{"compound": "free-standing HfO₂ slab (parent phase: non-polar orthorhombic Pbcn, orientation: (101), cation layers: 8)", "system": "indexed on a 4.9 × 5.7 × 5.2 Å cell, bare", "method": "HSE06 on r2SCAN+rVV10 geometries", "remark": "not checked against measurements; the k-mesh can miss a band edge", "ionization energy averaged over both surfaces [eV]": 7.50, "mean of the top- and bottom-surface EAs [eV]": 2.09, "computed bandgap (counting any surface states) [eV]": 5.41}
{"compound": "substrate-free Hf₀.₅Zr₀.₅O₂ film with a thickness of 5 cation layers, cut parallel to the (110) plane of the polar Pca21 crystal", "system": "polar axis c, Hf and Zr in alternate planes, bare", "method": "r2SCAN+rVV10", "remark": "the same calculation in HSE06 missed its lab check; the k-mesh can miss a band edge", "ionisation potential from the bulk valence band maximum at the higher-vacuum-level face [eV]": 6.43, "E_vac − E_VBM(bulk) on the side with the lower vacuum level [eV]": 6.16}
{"compound": "substrate-free ZrO₂ film with a thickness of 6 cation layers, cut parallel to the (001) plane of the polar Pca21 crystal", "system": "polar axis c, in-plane lattice relaxed, with areas as cut, bare, faces named by its polarization as cut", "method": "HSE06 on r2SCAN+rVV10 geometries", "remark": "not checked against measurements; the film left that phase as it relaxed, and what it became depends on the search; the k-mesh can miss a band edge", "IP of the P+ surface [eV]": 9.03, "ionization potential of the negatively polarized surface [eV]": 9.02, "electron affinity E_vac − EC on the side with positive bound polarization charge [eV]": 3.29, "electron affinity of the negative polar surface [eV]": 3.28, "computed bandgap (counting any surface states) [eV]": 5.74}
{"compound": "unsupported w-AlN(0001) film (P6_3mc, 10 cation layers)", "system": "2×2 cell, with 3 × (F⁻ added on the positive face and H⁺ added on the negative face) per 33 Å² cell", "method": "r2SCAN+rVV10", "remark": "the same calculation in HSE06 missed its lab check; sensitive to the arrangement of H; the k-mesh can miss a band edge", "E_vac − E_VBM(bulk) at the positive polar surface [eV]": 10.21, "ionisation potential from the bulk valence band maximum at the negatively polarised face [eV]": 3.69}
{"compound": "a free-standing (110) film of 6 cation layers cut from rutile (P42/mnm) GeO2", "system": "bare", "method": "one-shot HSE06 on r2SCAN+rVV10 orbitals and geometries", "remark": "this method missed its lab check; the k-mesh can miss a band edge", "mean bulk-based ionization potential (IP) of the top and bottom surfaces [eV]": 9.38}
{"compound": "freestanding anatase-phase (I41/amd) TiO₂ nanosheet with (100) faces and 6 cation layers", "system": "bare", "method": "one-shot HSE06 on r2SCAN+rVV10 orbitals and geometries", "remark": "not checked against measurements; the k-mesh can miss a band edge", "ionization energy averaged over both surfaces [eV]": 8.11}
{"compound": "a free-standing (110) film of 10 cation layers cut from rock salt (Fm-3m) MgO", "system": "2×2 cell, with 5 HF taken up on each face per 50 Å² cell", "method": "r2SCAN+rVV10", "remark": "the same calculation in HSE06 missed its lab check; some molecules are loosely bound and turn easily; sensitive to the arrangement of H; the k-mesh can miss a band edge", "mean bulk-based ionization potential (IP) of the top and bottom surfaces [eV]": 7.89}
{"compound": "substrate-free ZrO₂ film with a thickness of 6 cation layers, cut parallel to the (001) plane of the polar Pca21 crystal", "system": "polar axis c, 1×2 cell, with 2 × (OH⁻ added on the positive face and H⁺ added on the negative face), doped with 2 Al for Zr and 1 O vacancy per 53 Å² cell, dopants in the middle layers", "method": "one-shot HSE06 on r2SCAN+rVV10 orbitals and geometries", "remark": "not checked against measurements; the doped film is only metastable; sensitive to the arrangement of H; the k-mesh can miss a band edge", "IP of the P+ surface [eV]": 7.64, "ionization potential of the negatively polarized surface [eV]": 6.45, "electron affinity E_vac − EC on the side with positive bound polarization charge [eV]": 2.47, "electron affinity of the negative polar surface [eV]": 1.29, "computed bandgap (counting any surface states) [eV]": 5.17}